formula; space group; functional; remark; result
MnNi₁₄Ga; Amm2; DFT (r2SCAN); -; density of states at the Fermi level 1.00 per eV per atom
Zr₃TaRu₄; R3̄m; DFT (r2SCAN); -; ρλ figure of merit along the worst transport axis 14.6 ×10⁻¹⁶ Ω m²
Pd₈Au₂Al; C2/m; DFT (r2SCAN); -; "CIE L* 83; a* value 1; CIELAB b* (+ yellow, − blue) 4; CIELAB chroma C* 4"
Y₂FePuO₈; Cmmm; r2SCAN+U; -; "a-axis hole mass m_h,a 1.8 m_0; effective hole mass along the crystallographic c axis 3.9 m_0; m_h* (∥ b) 14 m_0"
MgRu₂Sn₂; P4/mbm; DFT (r2SCAN); -; "mean net atomic charge of Mg from Bader analysis 1.55 e; mean net atomic charge of Ru from Bader analysis -1.03 e; mean net atomic charge of Sn from Bader analysis 0.26 e"
ZrTiCSe; P6₃mc; DFT (r2SCAN); -; "plasma energy ħω_p 2.71 eV; RMS Fermi velocity 4.16 ×10⁵ m/s; resistivity–mean free path product (ρλ) 32.4 ×10⁻¹⁶ Ω m²; min. plasma freq. 2.17 eV; maximum plasma frequency 2.93 eV; product of resistivity and electron mean free path along the most favourable axis 27.0 ×10⁻¹⁶ Ω m²"
YB₃O₆; Ibam; hybrid DFT (HSE06); -; theoretical E_gap 6.9 eV
NaMnBr₃; R3̄; r2SCAN+U+rVV10; -; "average Bader volume of Na 9.5 Å3; average Bader volume of Mn 12.3 Å3; average Bader volume of Br 37.7 Å3"
K₃LiMn₂Cl₉; P3̄m1; r2SCAN+U; -; "plasma energy ħω_p 0.91 eV; RMS Fermi velocity 2.47 ×10⁵ m/s; resistivity–mean free path product (ρλ) 152 ×10⁻¹⁶ Ω m²; min. plasma freq. 0.60 eV; maximum plasma frequency 1.03 eV; product of resistivity and electron mean free path along the most favourable axis 121 ×10⁻¹⁶ Ω m²"
C14H18Ag2Br4N2; P21/c; r2SCAN+rVV10 shifted to the HSE06 gap; -; "direct optical absorption onset E_onset at 1 μm⁻¹ 3.12 eV; theoretical absorption onset energy minus bandgap 0.09 eV; direct optical absorption onset E_onset at 10 μm⁻¹ 4.94 eV; direct contribution to the absorption coefficient at 589 nm 0.00 per μm; ideal solar cell efficiency for a 0.5 μm thick absorber with direct absorption only 2.6 %"
Hf₂Pt₃; I4/mmm; DFT (r2SCAN); metallic, and in good metals electrons carry most of the heat; "Pugh ratio (K/G) 2.91; longitudinal sound velocity 4.07 km/s; shear-wave speed c_s 1.97 km/s; average sound velocity 2.22 km/s; Debye temp. 254 K; glass limit of κ_lat 0.66 W/m·K"
VMoIr₆; P6̄m2; DFT (r2SCAN); -; ρλ figure of merit along the worst transport axis 11.9 ×10⁻¹⁶ Ω m²
cotunnite-type PbF₂; -; DFT (r2SCAN); -; "single-crystal elastic constant C44 5.7 GPa; single-crystal elastic constant C55 17.1 GPa; single-crystal elastic constant C66 30.5 GPa"
LaLuNi₂Al₄; Amm2; DFT (r2SCAN); -; mean imaginary part of the interband dielectric function from 800 to 2500 nm 29
MnPt5Ge; P4/mmm; DFT (r2SCAN); -; "Mn-site μ_spin magnitude (incl. SOC) 4.09 μ_B; total spin moment M_spin with spin–orbit coupling (SOC) 4.36 μB per formula unit"
BaSrCaWO₆; F4̄3m; DFT (r2SCAN); -; "theoretical smallest direct band-gap energy E_g,dir 3.33 eV; theoretical band gap including spin-orbit coupling 3.25 eV"
Ba₃Rh₂Hg₂; C2/m; DFT (r2SCAN); -; "interband contribution to ε_2 at 0.5 eV 40; interband contribution to ε_2 at 0.75 eV 30; interband contribution to ε_2 at 1 eV 26; interband contribution to ε_2 at 1.25 eV 17; interband contribution to ε_2 at 1.5 eV 15; interband contribution to ε_2 at 2 eV 16"
tau-Co₂₀Al₃B₆; -; DFT (r2SCAN); -; "average Bader volume of Co 11.0 Å3; average Bader volume of Al 5.3 Å3; average Bader volume of B 7.4 Å3"
MgP4O11; Cmce; DFT (r2SCAN); -; "m*_DOS (electrons) 0.57 m_0; effective density of states for electrons at T = 300 K 1.1e+19 cm⁻³; energy difference between the first and second conduction bands 0.77 eV; density of states effective mass of holes 20 m_0; 300 K effective density of valence-band states N_V 2.2e+21 cm⁻³; energy separation between the two highest valence bands 0.00 eV"
LaPd₃Ga₂; P6/mmm; DFT (r2SCAN); -; "single-crystal elastic constant C11 188 GPa; single-crystal elastic constant C12 79.5 GPa; single-crystal elastic constant C13 95.3 GPa; single-crystal elastic constant C33 225 GPa; single-crystal elastic constant C44 47.7 GPa"
Ni₁₂ZnGa₃; P4/mmm; DFT (r2SCAN); -; "Fermi-level DOS projected onto Ni 3d orbitals (per eV per Ni atom) 0.57; Fermi-level DOS projected onto Zn 3d orbitals (per eV per Zn atom) 0.023; Fermi-level DOS projected onto Ga 4s orbitals (per eV per Ga atom) 0.12; Fermi-level DOS projected onto Ga 4p orbitals (per eV per Ga atom) 0.13"
Ca₄Ni₂RuC₅; C2/m; DFT (r2SCAN); -; "electric field gradient (EFG) V_zz at nickel nuclei 7.24 ×10²¹ V/m²; quadrupole asymmetry parameter for nickel 0.31; Ni quadrupolar coupling magnitude 28.4 MHz; highest Ni NQR frequency 14.4 MHz; electric field gradient (EFG) V_zz at ruthenium nuclei -19.8 ×10²¹ V/m²; quadrupole asymmetry parameter for ruthenium 0.92"
K₃PrSb₂O₆; P3̄m1; DFT (r2SCAN); -; "valence-band hole effective mass within the ab plane 1.4 m_0; effective hole mass along the crystallographic c axis 2.0 m_0"
LaIn₂Ge; P4mm; DFT (r2SCAN); -; "CIE L* 79; a* value 1; CIELAB b* (+ yellow, − blue) -2; CIELAB chroma C* 2"